First-principles data

We ran DFT (r2SCAN) on Al2Pt [Fm-3m, cubic] (fluorite structure, P = −2 GPa, (001)[110] shear, remaining stress components relaxed, shear stress and strain measured from the hydrostatically stretched reference) (remark: not checked against measurements; in r2SCAN an instability sets in before the peak) and found that its ideal shear strength τ_max (first peak of true stress vs. strain) is 16.8 GPa and its shear strain (engineering) at peak stress is 42 %.
We ran hybrid DFT (HSE06) on a Ni-for-Ga substitution (Ni_Ga) in CuAu-type GaInAs2 (ordered alloy, ground-state structure in each charge state) (remark: not checked against measurements) and found that its formation energy change ΔE_form at the VBM for defect charge -1 and a -1.5% hydrostatic change in cell volume is -31 meV, its formation energy change ΔE_form at the VBM for defect charge -1 and a +1.5% hydrostatic change in cell volume is 28 meV, its formation enthalpy change of the defect in charge state -1 with -2% equibiaxial strain in the (001) plane, Fermi energy at the valence-band edge is -60 meV, its formation enthalpy change of the defect in charge state -1 with +2% equibiaxial strain in the (001) plane, Fermi energy at the valence-band edge is 5 meV, its change in defect formation energy at -1% strain under uniaxial stress along [100] of the tetragonal cell for charge state -1, most favorable orientation, Fermi level at the VBM is -73 meV and its change in defect formation energy at +1% strain under uniaxial stress along [100] of the tetragonal cell for charge state -1, most favorable orientation, Fermi level at the VBM is -44 meV.
We ran rev-vdW-DF2 on the reaction PF3* → PF2* + F* on Al-terminated NiAl(100) (remark: not checked against measurements; an adsorbate has partly split) and found that its reaction energy relative to isolated adsorbed species, without coadsorbate interactions is -1.75 eV.
We ran DFT (PBEsol) on perovskite SrTiO3 with 4 Bi for Sr and 4 Sc for Ti in 8 formula units (one quasi-random cell, stress-free, space group Cc, pseudocubic axes a ≤ b ≤ c) (remark: the same calculation in r2SCAN+rVV10 missed its lab check; the cell is polar, so this may be a frozen ferroelectric's response; omits the quantum motion that keeps real SrTiO3 non-polar) and found that its frequency of the a-polarised soft phonon is 50 cm^-1, its frequency of the b-polarised soft phonon is 50 cm^-1, its frequency of the soft mode polarized along c is 50 cm^-1, its relative contribution of the soft mode to the lattice dielectric constant along a is 0.18, its proportion of the ionic dielectric response along b arising from the soft phonon is 0.11 and its proportion of the ionic dielectric response along c arising from the soft phonon is 0.11.